rev-vdW-DF2 gives the reaction CH3OH* → CH2OH* + H* on Mo(321) precovered with 3.6 N(CH3)2 per nm² (1.11 nm² cell) a length of the breaking C-H bond in the transition state of 1.53 Å, a magnitude of the imaginary vibrational wavenumber at the saddle point, slab kept rigid of 851 cm⁻¹, a net Bader charge of the adsorbate at the transition state of -0.49 e and a zero-point energy correction to the forward activation energy of -0.16 eV.

rev-vdW-DF2 predicts that the splitting of surface-bound CH2CN into surface-bound CHCN and one hydrogen adatom on the nickel/silicon-terminated (010) face of NiSi (b the shortest axis, c the longest) has a length of the breaking C-H bond in the transition state of 1.60 Å, a magnitude of the imaginary vibrational wavenumber at the saddle point, slab kept rigid of 1124 cm⁻¹, a net Bader charge of the adsorbate at the transition state of -1.44 e and a zero-point energy correction to the forward activation energy of -0.19 eV.